Calculated properties

Calculations on Ni substituting for Cr in O3-type NaCrS2 [R-3m] (1 in 7) with PBE+U yield a total spin moment m_s of the cell of 19 μ_B and a maximum atom-resolved spin moment of 3.199 μ_B.

Calculations on the neutral phosphorus vacancy (site 2 of 5) in Al₆P₅As [P3m1, no. 156] (48-atom supercell) with MS2 (remark: doubtful: the moment doesn't fit the electron count, so bands are partly filled on this k-mesh) yield a total spin moment m_s of the cell of 0.778 μ_B and a maximum atom-resolved spin moment of 0.055 μ_B.

Calculations on Ga substituting for Ti (site 2 of 2) in HfTi3O8 [C2/m] (8.33% Ga) with GGA-PBEsol (remark: doubtful) yield a total spin moment m_s of the cell of 0.261 μ_B and a maximum atom-resolved spin moment of 0.013 μ_B.

With GGA-PBE, we obtain for the neutral cadmium vacancy (site 4 of 5) in ordered CdS₀.₂Te₀.₈ [Cm, no. 8] (30-atom supercell) (remark: doubtful) a total spin moment m_s of the cell of 0.205 μ_B and a maximum atom-resolved spin moment of 0.031 μ_B.

Calculations on Co substituting for Si (site 3 of 11) in GeSi11 [P3m1] (1 in 33) with GGA-PBE (remark: doubtful: the moment doesn't fit the electron count, so bands are partly filled on this k-mesh) yield a total spin moment m_s of the cell of 1.211 μ_B and a maximum atom-resolved spin moment of 0.612 μ_B.

With GGA-PBE, we obtain for a sulfur substitutional on chlorine in a sheet of ScCl₃ (on 1 of 24 sublattice sites) a total spin moment m_s of the cell of 1 μ_B and a maximum atom-resolved spin moment of 0.601 μ_B.

With PBE+D3, we obtain for the neutral germanium vacancy (site 2 of 2) in ordered Sn₀.₂₅Ge₀.₅Si₀.₂₅O₂ [P2, no. 3] (24-atom supercell) a total spin moment m_s of the cell of 4 μ_B and a maximum atom-resolved spin moment of 0.740 μ_B.

Calculations on Pd substituting for Ni (next to 4 Al and 10 Ni) in Ni3Al2 [P4/mmm] (1 in 24) with GGA-PBEsol (remark: doubtful) yield a total spin moment m_s of the cell of 0.488 μ_B.

With LDA, we obtain for a neutral N vacancy (next to 2 Al and 3 Sc) in ScAlN2 [P-6m2] (48-atom cell) (remark: doubtful: the moment doesn't fit the electron count, so bands are partly filled on this k-mesh) a total spin moment m_s of the cell of 0.630 μ_B and a maximum atom-resolved spin moment of 0.035 μ_B.

With GGA-PBEsol, we obtain for an arsenic substitutional on germanium in wurtzite Si₀.₅Ge₀.₅ (As doping level: 25%) (remark: doubtful) a total spin moment m_s of the cell of 0.093 μ_B and a maximum atom-resolved spin moment of 0.017 μ_B.

Calculations on Sb substituting for Te (site 1 of 2) in Cd5SSe2Te2 [R3m] (16.7% Sb) with RPBE (remark: doubtful: the moment doesn't fit the electron count, so bands are partly filled on this k-mesh) yield a total spin moment m_s of the cell of 0.556 μ_B and a maximum atom-resolved spin moment of 0.215 μ_B.

With PBEsol+U, we obtain for a manganese substitutional on copper (site 1 of 2) in kesterite-type Cu₂ZnGeSe₄ (Mn doping level: 10%) (remark: doubtful: the moment doesn't fit the electron count, so bands are partly filled on this k-mesh) a total spin moment m_s of the cell of 4.372 μ_B and a maximum atom-resolved spin moment of 4.326 μ_B.

With PBE+D3(BJ), we obtain for an arsenic substitutional on selenium (next to 3 Bi) in MnBi₂Se₂Te₂ [P1, no. 1] (on 1 of 8 sublattice sites) (remark: doubtful: the moment doesn't fit the electron count, so bands are partly filled on this k-mesh) a total spin moment m_s of the cell of 0.666 μ_B and a maximum atom-resolved spin moment of 4.094 μ_B.

With GGA-PBE, we obtain for a nickel substitutional on silver in AgCd₂CCl [Pm, no. 6] (on 1 of 6 sublattice sites) a total spin moment m_s of the cell of 1 μ_B and a maximum atom-resolved spin moment of 0.605 μ_B.

Calculations on the neutral cadmium vacancy in ordered Mg₀.₅Cd₀.₅S₀.₅Se₀.₅ [P3m1, no. 156] (36-atom supercell) with GGA-PBEsol yield a total spin moment m_s of the cell of 1.908 μ_B and a maximum atom-resolved spin moment of 0.242 μ_B.

Calculations on a neutral bismuth-on-manganese antisite (site 1 of 2) in MnBi₂Se₄ [P1̄, no. 2] (28-atom supercell) with GGA-PBEsol (remark: not the ground state; doubtful: the moment doesn't fit the electron count, so bands are partly filled on this k-mesh) yield a total spin moment m_s of the cell of 14.49 μ_B and a maximum atom-resolved spin moment of 4.063 μ_B.

Calculations on a nitrogen substitutional on oxygen (6-fold site) in Na₃BiO₄ [Cmmm, no. 65] (12.5% N-doped, at a (001) biaxial strain of -0.8% (ordered structure's axes)) with GGA-PBE yield a total spin moment m_s of the cell of 1 μ_B and a maximum atom-resolved spin moment of 0.530 μ_B.

With GGA-PBE, we obtain for a neutral lithium-on-titanium antisite in Li₅TiP₃ [P1̄, no. 2] (36-atom supercell) (remark: doubtful) a total spin moment m_s of the cell of 0.002 μ_B and a maximum atom-resolved spin moment of 0.000 μ_B.

Calculations on a neutral B vacancy in AlBN2 [Cm] (32-atom cell) with rev-vdW-DF2 yield a total spin moment m_s of the cell of 3 μ_B and a maximum atom-resolved spin moment of 0.613 μ_B.

With GGA-PBEsol, we obtain for the neutral aluminum vacancy (site 2 of 3) in ordered Al₁.₅Ga₀.₅O₃ [Cm, no. 8] (30-atom supercell) a total spin moment m_s of the cell of 3 μ_B and a maximum atom-resolved spin moment of 0.636 μ_B.

With revPBE, we obtain for the neutral aluminum vacancy in AlN [F4̄3m, no. 216] (54-atom supercell) a total spin moment m_s of the cell of 3 μ_B and a maximum atom-resolved spin moment of 0.634 μ_B.

Calculations on a nitrogen substitutional on oxygen (site 3 of 5) in Ba₂SrTi₃O₉ [Amm2, no. 38] (N doping level: 5.56%) with AM05 yield a total spin moment m_s of the cell of 1 μ_B and a maximum atom-resolved spin moment of 0.522 μ_B.

With PBEsol+U, we obtain for Zn substituting for Cu in CsCuO2 [Cmcm] (12.5% Zn) a total spin moment m_s of the cell of 1 μ_B and a maximum atom-resolved spin moment of 0.224 μ_B.

Calculations on an antimony substitutional on selenium (site 3 of 3) in ordered In₀.₂₅Ga₀.₇₅Te₀.₂₅Se₀.₇₅ [P3m1, no. 156] (on 1 of 12 sublattice sites) with PBE+D3(BJ) (remark: doubtful: the moment doesn't fit the electron count, so bands are partly filled on this k-mesh) yield a total spin moment m_s of the cell of 0.552 μ_B and a maximum atom-resolved spin moment of 0.038 μ_B.

Calculations on an arsenic substitutional on selenium (site 3 of 3) in ordered In₀.₅Ga₀.₅S₀.₂₅Se₀.₇₅ [P3m1, no. 156] (As doping level: 8.33%) with PBE+D3(BJ) (remark: doubtful) yield a total spin moment m_s of the cell of 0.222 μ_B and a maximum atom-resolved spin moment of 0.042 μ_B.

With GGA-PBEsol, we obtain for an arsenic substitutional on selenium in CdSe [Cmc2₁, no. 36] (12.5% As doping, -0.8% biaxial strain in the (112̄0) plane) (remark: doubtful) a total spin moment m_s of the cell of 0.290 μ_B and a maximum atom-resolved spin moment of 0.066 μ_B.

With r²SCAN, we obtain for a cadmium substitutional on aluminum (site 2 of 2) in ScInAl₄N₆ [Cm, no. 8] (Cd doping level: 25%) a total spin moment m_s of the cell of 1 μ_B and a maximum atom-resolved spin moment of 0.207 μ_B.

Calculations on a silicon substitutional on nitrogen (next to 1 Ga, 2 Mg and 1 Sn) in MgScGaSnN₄ [Pm, no. 6] (1 in every 16, with +3.6% equibiaxial strain parallel to (100) in the ordered crystal's frame) with GGA-PBEsol yield a total spin moment m_s of the cell of 1 μ_B and a maximum atom-resolved spin moment of 0.214 μ_B.

With GGA-PBEsol, we obtain for a silver substitutional on strontium in SrMgSe₂ [R3̄m, no. 166] (-1.5% biaxial strain in the (0001) plane (cubic {111}), 1 in 7 substituted) (remark: doubtful) a total spin moment m_s of the cell of 0.189 μ_B and a maximum atom-resolved spin moment of 0.029 μ_B.

With PBE+D3(BJ), we obtain for a lead substitutional on bismuth in K₃BiO₃ [P2₁3, no. 198] (on 1 of 4 sublattice sites) a total spin moment m_s of the cell of 1 μ_B and a maximum atom-resolved spin moment of 0.209 μ_B.

With r2SCAN+D4, we obtain for the neutral gallium vacancy (site 1 of 3) in ordered In₀.₂₅Ga₀.₇₅S [P3m1, no. 156] (32-atom supercell) a total spin moment m_s of the cell of 0.937 μ_B and a maximum atom-resolved spin moment of 0.083 μ_B.

With GGA-PBEsol, we obtain for Pb substituting for In in InGa2AlO6 [R3] (1 in 4) a total spin moment m_s of the cell of 0.925 μ_B and a maximum atom-resolved spin moment of 0.225 μ_B.